First-principles data

Q: What does r2SCAN+rVV10 shifted to the HSE06 gap give for AuPaBr6 (space group No. 2)?
A: The refractive index at long wavelengths is 2.08, the electronic permittivity is 4.33, the refractive index at 589 nm is 2.20, the birefringence at long wavelengths is 0.153, the birefringence at 589 nm is 0.189 and the Abbe number is 8.2.

Q: What does r2SCAN shifted to the HSE06 gap give for RbPrNb2O7 (space group Imma)?
A: The refractive index at long wavelengths is 2.02, the electronic permittivity is 4.06, the refractive index at 589 nm is 2.06, the birefringence at long wavelengths is 0.035, the birefringence at 589 nm is 0.025 and the Abbe number is 29.

Task: estimate the r2SCAN shifted to the HSE06 gap result for BiMoO4F (space group P21/c).
Answer: refractive index at long wavelengths 2.13, electronic permittivity 4.53, refractive index at 589 nm 2.20, birefringence at long wavelengths 0.074, birefringence at 589 nm 0.084 and Abbe number 21

Task: estimate the r2SCAN+U shifted to the HSE06 gap result for CoTi(PO4)2 (space group P1).
Answer: refractive index at long wavelengths 1.85, electronic permittivity 3.43, refractive index at 589 nm 1.92, birefringence at long wavelengths 0.028, birefringence at 589 nm 0.036 and onset of direct absorption at 1 per μm 2.64 eV

Task: estimate the r2SCAN+rVV10 shifted to the HSE06 gap result for Cs4GeSiS6 (space group No. 8).
Answer: refractive index at long wavelengths 1.93, electronic permittivity 3.72, refractive index at 589 nm 1.99, birefringence at long wavelengths 0.105, birefringence at 589 nm 0.124 and Abbe number 23

Q: What does r2SCAN+rVV10 shifted to the HSE06 gap give for BaLa2S4 (space group I-42d)?
A: The refractive index at long wavelengths is 2.52, the electronic permittivity is 6.37, the refractive index at 589 nm is 2.68, the birefringence at long wavelengths is 0.005, the birefringence at 589 nm is 0.012 and the Abbe number is 12.

Task: estimate the r2SCAN shifted to the HSE06 gap result for paraelectric lithium niobate.
Answer: refractive index at long wavelengths 2.27, electronic permittivity 5.17, refractive index at 589 nm 2.37, birefringence at long wavelengths 0.064, birefringence at 589 nm 0.080 and Abbe number 18
Measurements on LiNbO3 (R3c) find a refractive index of 2.21 (at 1550 nm), an electronic permittivity of 4.5 (single crystal, at 1060 nm, square of refractive index at 1.06 um) and a size of the birefringence of 0.0919 (single crystal, at 600 nm).

Task: estimate the r2SCAN+rVV10 shifted to the HSE06 gap result for RbNaAgBi (space group No. 11).
Answer: refractive index at long wavelengths 3.11, electronic permittivity 9.64, refractive index at 589 nm 4.28, birefringence at long wavelengths 0.642, birefringence at 589 nm 1.627 and onset of direct absorption at 1 per μm 1.39 eV

Task: estimate the r2SCAN+U+rVV10 shifted to the HSE06 gap result for KCuFe2Cl8 (space group No. 147).
Answer: refractive index at long wavelengths 2.11, electronic permittivity 4.46, refractive index at 589 nm 3.24, birefringence at long wavelengths 0.100, birefringence at 589 nm 1.128 and onset of direct absorption at 1 per μm 1.93 eV

Task: estimate the r2SCAN+rVV10 shifted to the HSE06 gap result for SrGdAuTe3 (space group Cmcm).
Answer: refractive index at long wavelengths 3.03, electronic permittivity 9.20, refractive index at 589 nm 3.57, birefringence at long wavelengths 0.039, birefringence at 589 nm 0.194 and onset of direct absorption at 1 per μm 1.49 eV

Q: What does r2SCAN+rVV10 shifted to the HSE06 gap give for Cs2SrZnCl6 (space group No. 225)?
A: The refractive index at long wavelengths is 1.71, the electronic permittivity is 2.94, the refractive index at 589 nm is 1.74, the Abbe number is 46, the onset of direct absorption at 1 per μm is 6.17 eV and the calculated onset above band gap is 0.31 eV.

Q: What does r2SCAN+rVV10 shifted to the HSE06 gap give for C26H34N2O4 (space group No. 2)?
A: The refractive index at long wavelengths is 1.84, the electronic permittivity is 3.39, the refractive index at 589 nm is 1.98, the birefringence at long wavelengths is 0.493, the birefringence at 589 nm is 0.679 and the Abbe number is 5.5.

Q: What does r2SCAN+rVV10 shifted to the HSE06 gap give for Bi4VTe7 (space group P-3m1)?
A: The refractive index at long wavelengths is 4.46, the electronic permittivity is 19.9, the refractive index at 589 nm is 5.86, the birefringence at long wavelengths is 0.250, the birefringence at 589 nm is 0.335 and the onset of direct absorption at 1 per μm is 1.07 eV.

Q: What does r2SCAN+rVV10 shifted to the HSE06 gap give for H2TeO4 (space group Pc)?
A: The refractive index at long wavelengths is 1.83, the electronic permittivity is 3.34, the refractive index at 589 nm is 1.86, the birefringence at long wavelengths is 0.043, the birefringence at 589 nm is 0.044 and the Abbe number is 37.

Q: What does r2SCAN+U shifted to the HSE06 gap give for PbUNbO6 (space group P-31c)?
A: The refractive index at long wavelengths is 2.17, the electronic permittivity is 4.70, the refractive index at 589 nm is 2.24, the birefringence at long wavelengths is 0.154, the birefringence at 589 nm is 0.166 and the Abbe number is 23.

Q: What does r2SCAN shifted to the HSE06 gap give for Sr2WO5 (space group C2/c)?
A: The refractive index at long wavelengths is 2.03, the electronic permittivity is 4.14, the refractive index at 589 nm is 2.09, the birefringence at long wavelengths is 0.072, the birefringence at 589 nm is 0.074 and the Abbe number is 24.